First-principles data

HSE06 run on Ti6CN3 (P21/m, monoclinic), (001) surface, 8.3 Å slab finished: density of states within about 0.2 eV of the Fermi level = 0.444 states/eV per atom
MS1 run on SnCdPb2Te4 (R3m, rhombohedral), (11-20) surface, 11.2 Å slab finished: electron affinity = 4.03 eV
PBEsol run on Mo2TiS5Se, Br_{S} defect (site 1 of 5) in a sheet, substituted fraction x = 1/15 (remark: doubtful) finished: work function = 5.60 eV
LDA run on Au3Pt2Cr3 (Cmmm, orthorhombic) (remark: not the ground state; doubtful: it includes the strain energy of another functional's geometry) finished: formation energy = 0.30 eV per atom
LDA run on Ir2SrO6 (P-31m, trigonal) finished: density of states within about 0.4 eV of the Fermi level = 0.810 states/eV per atom, largest spin moment on one atom = 0.000 μB
OFR2 run on Ga7CuBa2 (C222, orthorhombic) finished: density of states within about 0.4 eV of the Fermi level = 0.360 states/eV per atom
PBEsol run on W3HfN2 (P4mm, tetragonal), Bi_{W} defect (site 3 of 3), 4.17% Bi-doped finished: density of states within about 0.4 eV of the Fermi level = 0.321 states/eV per atom
r2SCAN+rVV10 run on Ni3Ti2Si4 (Cmce, orthorhombic), (110) surface, 4.7 Å slab finished: surface energy = 2.22 J/m²
PBEsol run on RuLaBa2O6 (R-3, rhombohedral), Zn_{Ru} defect, substituted fraction x = 1/4 (remark: not the ground state) finished: largest spin moment on one atom = 1.369 μB
PBEsol run on YSc4Al3N8 (R3m) finished: formation energy = -1.66 eV per atom
mBEEF run on Pd6Ca2Si (R-3m, rhombohedral), (0001) surface, 20.2 Å slab finished: density of states within about 0.2 eV of the Fermi level = 0.302 states/eV per atom
PBEsol run on Ba2InO4 (I4/mmm) finished: volume = 16.6 Å³ per atom
PBEsol run on Ba3CaTa2O9 (P-3m1), Nb substituting for Ta, 1 in 6 finished: substitution energy = 0.65 eV
r2SCAN run on Ag2GeS3 (Imm2), (100) surface, 7.6 Å film finished: electron affinity = 4.39 eV
LDA run on NaCNS (Pnma, orthorhombic), Cl_{S} defect, substituted fraction x = 1/8 finished: net spin moment of the cell = 1 μB, largest spin moment on one atom = 0.429 μB
r2SCAN run on GaZn2Y3 (P4/mmm, tetragonal), neutral O_{i} defect, supercell size: 24 atoms finished: density of states within about 0.4 eV of the Fermi level = 0.614 states/eV per atom
r2SCAN+rVV10 run on kotulskite (PdTe) (P63/mmc), (10-10) surface, 14.4 Å film (remark: doubtful: it includes the strain energy of another functional's geometry) finished: surface energy = 0.67 J/m²
HISS run on inverse Heusler CoFe2Si (F-43m, cubic), (110) surface, 7.8 Å slab finished: calculated band gap = 0.00 eV
mBEEF run on MgY2Sc, (110) film, about 7 Å thick finished: density of states within about 0.2 eV of the Fermi level = 1.645 states/eV per atom
BEEF-vdW run on Hf5S3Se7 (P3m1), I substituting for S (site 1 of 3), 1 in 9 (remark: doubtful) finished: net spin moment of the cell = 0.471 μB, largest spin moment on one atom = 0.090 μB
r2SCAN run on AlTi2 (P63/mmc, hexagonal), neutral v_{Ti} defect (14-fold site), Al-rich environment, 36 atoms per supercell finished: formation energy = 1.77 eV
SevenNet-0 (machine-learned potential) run on Ge3Si13 (C2, monoclinic), neutral v_{Ge} defect (site 2 of 2), Ge-rich environment, 48 atoms per supercell finished: formation energy = 2.29 eV
PBEsol run on Ag4TeSe5 (I4/m, tetragonal) finished: density of states within about 0.2 eV of the Fermi level = 0.449 states/eV per atom, shear modulus (Hill average) = 25.09 GPa, Young's modulus (Hill average) = 68.18 GPa, elastic constant C11 = 129.2 GPa, elastic constant C12 = 55.70 GPa, elastic constant C13 = 49.45 GPa
r2SCAN run on HfTiPd4Al2 (P-6m2), (11-20) surface, 4.2 Å film finished: density of states within about 0.2 eV of the Fermi level = 0.886 states/eV per atom
HSE06 run on Ga2ZnSr2 (C2/m, monoclinic), neutral Zn_{Ga} defect (4-fold site), 30-atom supercell, referenced to the pure elements (remark: doubtful: it includes the strain energy of another functional's geometry) finished: formation energy = 0.44 eV
PBEsol run on Ni4CoFe2 (R3m, rhombohedral), Al_{Ni} defect (site 3 of 4), 6.25% Al-doped finished: density of states within about 0.4 eV of the Fermi level = 1.191 states/eV per atom, spin polarisation near the Fermi level = -38.93 %, net spin moment of the cell = 33.83 μB, largest spin moment on one atom = 2.420 μB
PET-OMat-S (machine-learned potential) run on Cr4TaSc (F-43m, cubic), neutral v_{Sc} defect, 24-atom supercell, referenced to the pure elements finished: formation energy = 4.05 eV
MEAM (force field) run on CoV (Pm-3m), (110) surface, 8.1 Å film finished: surface energy = 2.33 J/m²
vdW-DF-cx run on Zn3S2Te (P63mc, hexagonal) finished: calculated smallest direct gap = 0.402 eV
HSE06 run on TiNi4 (I4/m), (110) surface, 11.9 Å film finished: density of states within about 0.2 eV of the Fermi level = 0.659 states/eV per atom
r2SCAN run on Hf2ZrNi4Ge2Si2 (Imm2) finished: density of states within about 0.4 eV of the Fermi level = 0.358 states/eV per atom, shear modulus (Hill average) = 110.2 GPa, Young's modulus (Hill average) = 273.8 GPa, energy of mixing from Zr3Ni4Ge2Si2 and Hf3Ni4Ge2Si2 in the Immm structure = 6.841 meV/atom, Poisson's ratio (Hill average) = 0.242, longitudinal speed of sound in a polycrystal = 5.897 km/s
HSEsol run on SrRbSb (P4/nmm, tetragonal), (100) surface, 11.2 Å slab finished: electron affinity = 1.99 eV